Calculated properties

crystal & space group & method & mean Bader charge (La) [e] & mean Bader charge (Cu) [e] & mean Bader charge (Ga) [e] \\
\hline
GaCuLa & Pnma, #62 & DFT (r2SCAN) & 1.30 & -0.67 & -0.63 \\